DFT results

Ru(C6H4F3S)(C5H5)(s), P-1 molecular crystal with 2 formula units in the primitive unit cell by rev-vdW-DF2 (remark: this method missed its lab check on differences between like compounds; probably too high, as the crystal has no thermal expansion or disorder) → sublimation entropy at 298 K and 1 bar 210 J/(mol K)